DFT results

When Al1 Ga1 P2 (P-4m2) is calculated with PBE, the harmonic mean of the directional hole effective masses is 0.278 m0.
We ran AM05 on Al1 Bi1 O3 (R3m) (+1.5% uniaxial deformation along [11-20]) and found that its harmonic mean of the directional hole effective masses is 1.374 m0.
We ran MS2 on γ-HMnO2 (P2_1/c) and found that its harmonic mean of the directional hole effective masses is 3.074 m0 and its largest local magnetic moment (spin contribution) is 3.546 Bohr magnetons.
We ran mBJ on O4 Si1 Sn1 (F-43m) (remark: doubtful) and found that its harmonic mean of the directional hole effective masses is 3.528 m0.
When tin monocarbide (P6_3mc) (ε_biax = +3% in the (0001) plane) is calculated with PBEsol, the harmonic mean of the directional hole effective masses is 0.160 m0, the E_strain is 26.72 meV atom⁻¹ and the avg. in-plane stress (+ = tension) is 8.801 GPa.
When Ba1 F6 Te1 (Fdd2) (-1% uniaxial deformation along [010]) is calculated with PBEsol (remark: doubtful), the harmonic mean of the directional hole effective masses is 4.840 m0.
We ran GFN1-xTB (tight binding) on Al1 B7 N8 (Cmm2) (remark: doubtful) and found that its harmonic mean of the directional hole effective masses is 1.005 m0.
We ran PBEsol on Ge3 N8 Zr3 (R3) (ε_biax = -1% in the (0001) plane) (remark: doubtful) and found that its harmonic mean of the directional hole effective masses is 3.455 m0.
When Ge1 O8 Si2 Sn1 (C2) (-0.8% uniaxial deformation along [100]) is calculated with PBEsol, the harmonic mean of the directional hole effective masses is 3.401 m0, the E_strain is 0.188 meV atom⁻¹ and the uniaxial stress σ (positive in tension) is -0.214 GPa.
We ran PBE on Al1 In1 N5 Sc3 (R3m) (uniaxial strain ∥ [1-100]: +2%, transverse dimensions constant) and found that its harmonic mean of the directional hole effective masses is 0.649 m0, its E_strain is 4.968 meV atom⁻¹ and its uniaxial stress σ (positive in tension) is 7.211 GPa.
We ran PBEsol on Ga1 Li3 Pb1 Te4 (P-43m) (remark: doubtful) and found that its harmonic mean of the directional hole effective masses is 0.476 m0.
When LuF3 (P-3m1) is calculated with PBE (remark: doubtful), the harmonic mean of the directional hole effective masses is 2.401 m0.
We ran PBE on N2 O1 Ti2 (Cmc2_1) (+2% uniaxial deformation along [100]) (remark: doubtful) and found that its harmonic mean of the directional hole effective masses is 1.887 m0.
When aurous sulfate (Fddd) is calculated with PBE+D3(BJ) (remark: doubtful), the harmonic mean of the directional hole effective masses is 1.231 m0.
When Hf1 O8 Zr3 (Amm2) (ε_biax = +1% in the (010) plane) is calculated with PBEsol, the harmonic mean of the directional hole effective masses is 1.204 m0, the E_strain is 1.703 meV atom⁻¹ and the avg. in-plane stress (+ = tension) is 2.791 GPa.
When CuAu-ordered Ga2PAs is calculated with PBEsol+D3(BJ)+SOC, the harmonic mean of the directional hole effective masses is 0.174 m0.
We ran PBEsol on Al5 P4 Sb1 (I-4) and found that its harmonic mean of the directional hole effective masses is 0.329 m0.
When Cu8 O2 S1 Se1 (F-43m) is calculated with PBEsol, the harmonic mean of the directional hole effective masses is 0.395 m0.
We ran PBEsol on Sn3Si5 (P-43m) (at 2 GPa) and found that its harmonic mean of the directional hole effective masses is 0.185 m0.
We ran PBE on Al3 O6 Y1 (C2/m) (remark: doubtful) and found that its harmonic mean of the directional hole effective masses is 1.924 m0.
When HfSiO4 (Fmmm) (+2.4% biaxial strain in the (100) plane, other dimensions held) is calculated with LDA (remark: doubtful), the harmonic mean of the directional hole effective masses is 1.661 m0.
We ran PBEsol on Bi1 Ga1 In2 O6 (R3) and found that its harmonic mean of the directional hole effective masses is 1.961 m0.
When Hf1 Pt1 S4 (P3m1) (in the HfSnS4 lattice) is calculated with r2SCAN+D3(BJ) (remark: doubtful), the harmonic mean of the directional hole effective masses is 1.625 m0.
We ran PBEsol on Zn2SeTe (P3m1) and found that its harmonic mean of the directional hole effective masses is 0.203 m0.
We ran MS2 on Hf2ZrTiO8 (Cmm2) and found that its harmonic mean of the directional hole effective masses is 2.063 m0.
We ran PBE+rVV10L+U on Fe1 O3 Sb1 (P4mm) (remark: not the ground state) and found that its harmonic mean of the directional hole effective masses is 0.490 m0 and its largest local magnetic moment (spin contribution) is 4.190 Bohr magnetons.
We ran PBE on Hf3 S8 Ti1 (P-4m2) and found that its harmonic mean of the directional hole effective masses is 0.301 m0.
We ran PBEsol on Al1 Ga1 Sb2 (Pm) and found that its harmonic mean of the directional hole effective masses is 0.081 m0.
When Cd2 Hg1 Mg1 S4 (Cm) is calculated with r2SCAN, the harmonic mean of the directional hole effective masses is 0.503 m0.
We ran PBE on Al1 La2 O6 Sc1 (P4/mmm) and found that its harmonic mean of the directional hole effective masses is 0.764 m0.
When La1 Na1 O6 Zr2 (P4/mmm) is calculated with PBEsol (remark: doubtful), the harmonic mean of the directional hole effective masses is 1.676 m0.
We ran PBEsol on Ga3AlN4 (Cm) and found that its harmonic mean of the directional hole effective masses is 0.490 m0.